Calculated properties

harmonic transition-state theory on RPBE//rev-vdW-DF2 predicts that the reaction CH2C(O)CHCCH* → CH2CCHCCH* + O* on Al/Ir-terminated IrAl(110) has a log10 of the forward rate constant in s⁻¹ (200 °C) of -1.8, a log10 of the forward rate constant in s⁻¹ (300 °C) of 0.8, a log10 of the forward rate constant in s⁻¹ (400 °C) of 2.7 and a log10 of the backward rate constant in s⁻¹ (300 °C, per site at unit coverages) of 4.2.
rev-vdW-DF2 predicts that CO₂ on the Al/Co-terminated (110) surface of CoAl (remark: this method missed its lab check) has an adsorption energy (negative if bound) of -0.89 eV and a formation energy (against H2O(g), CH4(g) and H2(g)) of 1.09 eV.
transition-state theory on optB88-vdW//r2SCAN+rVV10 predicts that iodoethane adsorbed on OH-terminated amorphous SiO₂ (4.1 OH nm⁻²) (1.45 nm² cell, gas at 10 Pa) (remark: not checked against measurements; one patch of a glass that a learned potential made; the slab has a lower form) has a log10 of the equilibrium fractional coverage by the intact molecule, ignoring reactions (250 °C) of -4.1.
r²SCAN gives the C(Al) defect in wurtzite aluminum nitride (P6₃mc) (charge -1, C relaxed off the site) a displacement of C from the lattice site of 0.98 Å.
ωB97M-V//ωB97X-D3(BJ) predicts that the gas-phase reaction Si(OCH3)3(CH2CH2CH3) + Si(OH)(CH3)(OSiH3)2 → Si(CH3)(OSiH3)2(OSi(OCH3)2(CH2CH2CH3)) + CH3OH (second reactant: a molecular model of a silanol beside a methyl; surface modeled: a low-k organosilicate) (remark: not checked against measurements) has a reaction enthalpy at 298 K of -40.5 kJ/mol, a Gibbs energy of reaction at 100 °C and 1 bar of -18.7 kJ/mol, a Gibbs energy of reaction at 200 °C and 1 bar of -13.2 kJ/mol, a Gibbs energy of reaction at 300 °C and 1 bar of -7.7 kJ/mol and a Gibbs energy of reaction at 400 °C and 1 bar of -2.3 kJ/mol.
HSE06 on r2SCAN+rVV10 geometries gives La-doped 180° (010) domain wall (La on the Hf site) in the polar orthorhombic Pca2_1 phase of Hf₀.₅Zr₀.₅O₂ (with the tetragonal pattern kept and the polar layers in register, cations ordered in planes that alternate along c, charge -1, defect at (0, 0, 0) of the non-polar parent's cell, one defect per 53 Å² of wall) (remark: not checked against measurements; the wall slides freely from some places; uncorrected for its images' field, which can attract the wall) a binding energy to the wall (positive if they attract) of 0.185 eV.
HSE06 (relaxed in HSE06) gives single hydrogen atom at an oxygen vacancy site in amorphous In-Ga-Zn oxide, cation ratio In:Ga:Zn = 1:1:2 (mean over sites) (remark: a learned potential made the glass; not checked against measurements) a reaction energy per H of filling the vacancy from H2 gas (negative if favourable) (charge 0 when empty and +1 when filled, Fermi level at the conduction band minimum) of -0.17 eV and a reaction energy per H of filling the vacancy from H2 gas (negative if favourable) (charge +2 when empty and +1 when filled, Fermi level at the conduction band minimum) of -0.58 eV.
DD-r2SCAN gives the Mo(Ga) defect in α-gallium nitride (in its lowest form at each charge) (remark: not checked against measurements) a relaxation volume (charge +1, Fermi level at the valence band top) of 4.8 Å³, a relaxation volume (charge +1, Fermi level at the conduction band bottom) of 10.9 Å³, a slope of the formation energy with tensile biaxial strain in the (001) plane (charge +1, Fermi level at the valence band top) of -156 meV/% and a slope of the formation energy with tensile strain under uniaxial stress along [100] (charge +1, Fermi level at the valence band top) of -53 meV/%.
DLPNO-CCSD(T)/CBS//B3LYP-D4 plus ωB97M-V/SMD solvation with no outer waters and a literature proton hydration energy predicts that the aqueous-phase conversion of [VO₂(H₃PO₄)(H₂O)₃]⁺ to [VO₂(H₂PO₄)(H₂O)₃] with release of H⁺ (ligand, in any protonation state: phosphate) (remark: the same calculation in ωB97M-V/SMD missed its lab check; the method's mean absolute error on like measurements is 4.4 log units) has a pKa at 25 °C of -4.6.
r2SCAN on r2SCAN+rVV10 geometries gives the reaction Si-N + HCl → Si-Cl + H-N of one molecule with one Si-N bond in Si₃N₄ glass (at one 1.65 Å bond picked for a low transition state, with the attacked Si bonded to 4 N, and the leaving N to 3 Si at angles of 118° and 132° to the bond) (remark: the same calculation in r2SCAN+rVV10 missed its lab check on reaction energies; a learned potential made the glass; the molecule falls apart with no barrier; the attacked bond doesn't fully break) a reaction energy (from the free gas and the empty glass, negative if favourable) of 0.33 eV.
GGA-PBEsol gives Sn-substituted anatase TiO₂ (3 Sn on Ti sites per 8 formula units) (one quasi-random cell, stress-free) (remark: the same calculation in r2SCAN+rVV10 missed its lab check; these methods wrongly put other TiO2 phases below rutile) an energy relative to the rutile phase of 20.2 meV per formula unit.
r2SCAN ΔSCF on HSE06 geometries predicts that an O atom (bonded to 1 H at 0.97 Å, 1 Al at 1.96 Å and 2 In at 2.19 to 2.46 Å; bonded to the added H; 0.5 Å into the amorphous Al2O3 from the interface) at interstitial H (charge +1; 1.2 Å into the amorphous Al2O3 from the interface) in a stack of amorphous Al2O3 on amorphous In3GaZn2O8 (remark: atoms' shifts narrowly missed their lab check; one small model of the interface; includes a wider rearrangement of the stack) has a core-level O 1s binding-energy shift (relative to the same atom without the defect) of 2.10 eV.
HSE06-D3(BJ)//r2SCAN+rVV10 predicts that the reaction Si3H8(g) → Si3H7* + H* (dissociative adsorption) at the two atoms of one dimer (bare Si and bare Si) on bare Si(001)-2×1 surface (2.36 nm² cell) (remark: not checked against measurements) has an adsorption energy before reaction (negative if bound) of -1.05 eV and a reaction energy (from the separated reactants to the product) of -2.86 eV.
scalar-relativistic r2SCAN predicts that an isolated pair of neutral Tc and W atoms (lowest electronic state found) has a highest occupied orbital energy (0.35 Å apart) of -4.06 eV, a highest occupied orbital energy (0.4 Å apart) of -3.33 eV, a highest occupied orbital energy (0.45 Å apart) of -2.89 eV, a highest occupied orbital energy (0.5 Å apart) of -3.26 eV, a highest occupied orbital energy (0.6 Å apart) of -3.28 eV and a highest occupied orbital energy (0.7 Å apart) of -3.68 eV.
r²SCAN predicts that monoclinic hafnium oxide (P2₁/c) (baddeleyite structure, axes a < b < c, β = 100°, in tension along [001], other stresses relaxed) has a stiffness of the softest long-wavelength acoustic wave (at 7.2% tensile strain) of 22.8 GPa.
r2SCAN+rVV10 on r2SCAN geometries gives an Cu atom dissolved interstitially in amorphous La₂Si₂O₇ (charge 0, mean over cells) (remark: not checked against measurements; a learned potential made the glass; charge or spin leaves the guest in some cells) a barrier to migrate 10 Å from its lowest site of 1.72 eV.
ωB97M-V//ωB97X-D3(BJ) gives NiBr(NH₂)⁻(g) → NiBr⁻(g) + NH₂(g) (remark: not checked against measurements; a ground state's spin is unsure) a dissociation energy at 0 K of 3.69 eV.
r2SCAN+rVV10 gives the etch reaction 1/2 La2O3(s) + 3 HCl(g) + PEt3(g) → LaCl3(PEt3)(g) + 1.5 H2O(g) of La₂O₃ bulk phase (P-3m1) an overall reaction energy per atom removed of -0.84 eV.
LAK on r2SCAN geometries gives an O atom (bonded to 3 Ga at 1.81 to 1.97 Å) in Ga₂O₃ in the amorphous phase (defect-free, quenched sample 4) (remark: such values missed their lab check; a learned potential made the glass) a quadrupole coupling C_Q of ¹⁷O of 5.18 MHz.
transition-state theory on r2SCAN+rVV10 predicts that the reaction Zr-O + NH3 → Zr-NH2 + H-O of one molecule with one Zr-O bond in ZrO₂ glass (at one 2.05 Å bond picked as typical, with the attacked Zr bonded to 7 O, and the leaving O to 3 Zr at angles of 98° and 140° to the bond) (remark: not checked against measurements; a learned potential made the glass; other bonds change too; may be several orders of magnitude too high; the search is unsure in glasses with a metal; the attacked bond doesn't fully break; includes a lasting rearrangement of the glass; no tunnelling or back reaction) has a log10 of the rate per bond in s⁻¹ (in equilibrium with the gas at 1 bar, 25 °C) of -36.4.
r2SCAN on r2SCAN+rVV10 geometries gives a C atom (in C3H7ClSi; bonded to 3 H and C) of reacted Si(nPr)Cl3 (split into C3H7ClSi (on Co) and 2 × Cl (on Co)) on clean Co(0001) (coverage 1.19 per nm²) (remark: other products may be lower; the hole is probably overscreened in this small cell; a charge-transfer final state, so the main line may lie higher) a Bader charge of C (with the core hole, counting its charge) of -1.12 e and an adsorbate's gain of Bader electrons with the core hole (which overstates the charge transfer) of 0.80.
PBE0-D3(BJ) predicts that the gas-phase reaction RuO2 → RuO + O (remark: not checked against measurements; spin-orbit coupling is treated only roughly) has a reaction enthalpy at 298 K of 489.6 kJ/mol and a reaction entropy at 298 K and 1 bar of 133 J/(mol K).
B2GP-PLYP-D3(BJ)//ωB97X-D3(BJ) gives the gas-phase dissociative electron attachment e⁻ + Hf(NMe2)2(OH) → Hf(NMe2)(OH) + NMe2⁻ (remark: not checked against measurements) a thermochemical threshold energy at 0 K of 3.31 eV.
r2SCAN+rVV10//rev-vdW-DF2 predicts that CHCCH adsorbed on the Si-precovered (10.4 nm⁻²), Ni/Si-terminated (111) surface of NiSi (1.16 nm² cell) (remark: the same calculation in rev-vdW-DF2 missed its lab check on clean surfaces; the surface itself rearranges) has a formation energy (against CH4(g) and H2(g)) of 3.69 eV and a change in adsorption energy from the clean surface (positive if weaker) of 0.25 eV.
RPBE on r2SCAN geometries gives V substituting for Cu at an extrinsic stacking fault (ESF) on (111) in cubic copper (Fm-3m) (remark: not checked against measurements) a segregation energy (on the site nearest the fault plane, negative if bound) of 0.002 eV and a segregation energy (on the lowest site near the fault, negative if bound) of -0.003 eV.
RPBE//rev-vdW-DF2 predicts that HI adsorbed on Rh(111) precovered with 6.0 I per nm² (1.01 nm² cell) (remark: the same calculation in rev-vdW-DF2 missed its lab check on clean surfaces) has an adsorption energy (negative if bound) of 0.37 eV.
rev-vdW-DF2 predicts that the reaction Ta(Cp)* → Ta* + (Cp)* on N-terminated ε-TaN(10-11) (remark: this method missed its lab check; the saddle has no imaginary mode on a rigid slab) has an activation barrier from the adsorbed reactant of 3.01 eV.
transition-state theory on rev-vdW-DF2//r2SCAN+rVV10 (no better than guessing on published processes) gives the initial uptake of tetrakis(ethylmethylamido)hafnium after the inhibitor butanethiol (100 Pa; a full layer wherever it stays) on pristine Cu(111) compared to a-SiO₂ with a surface OH density of 4.1 per nm² (precursor at 10 Pa) (remark: this method missed its lab check on sticking probabilities; first steps on ideal surfaces, not a film's selectivity; one patch of a glass that a learned potential made; the limits are for a further step that takes 1 s or no time; the slab has a lower form; this approach missed its lab check on selectivity; uptake on Cu(111) is rough; uptake on SiO2 may be too high) a lower limit of log10 of the uptake rate on Cu(111) over that on SiO2 (150 °C) of -41.7, a lower limit of log10 of the uptake rate on Cu(111) over that on SiO2 (250 °C) of -35.3, a upper limit of log10 of the uptake rate on Cu(111) over that on SiO2 (150 °C) of -28.1 and a upper limit of log10 of the uptake rate on Cu(111) over that on SiO2 (250 °C) of -24.3.
PBEsol on r2SCAN+rVV10 geometries gives the (B_Al + Sc_Al) pair at the 180° (10-10) DW in wz-AlN (the zigzag inversion boundary IDB*, charge 0, defect at (0.333, 0.667, 0) and (-0.333, 0.333, -0.5) of the non-polar parent's cell, one defect per 93 Å² of wall, wall moving held flat) (remark: not checked against measurements) a highest overall climb for the wall to pass the defect (easier direction) of 2.992 eV, a highest overall climb for the wall to pass the defect (harder direction) of 3.069 eV and a barrier for the same area of wall without the defect of 2.868 eV.
PBE0-D3(BJ)//ωB97X-D3(BJ) gives the gas-phase dissociative ionization e⁻ + GeCl4(NHMe2) → GeCl3(NHMe2)⁺ + Cl + 2 e⁻ (remark: not checked against measurements) a thermochemical threshold energy at 0 K of 9.36 eV.
BEEF-vdW on rev-vdW-DF2 geometries gives an ordered monolayer of the sulfonic acid C6H6O3S (R-SO3H → RSO3* + H*, R = phenyl, H* on a surface anion) on clean α-Al₂O₃(0001) surface (5.11 molecules per nm², 2 per cell) (remark: not checked against measurements; includes a rearrangement of the surface) a reaction energy per molecule (from the uncoated surface and the gas, negative if favourable) of -2.06 eV.
r2SCAN+rVV10//rev-vdW-DF2 gives the reaction Ru(cyclo[CH2CHCHCHCHCH])(CO)3* → Ru(CO)3* + cyclo[CH2CHCHCHCHCH]* on Ru(10-15) (remark: the same calculation in rev-vdW-DF2 missed its lab check) an activation barrier from the adsorbed reactant of 0.37 eV.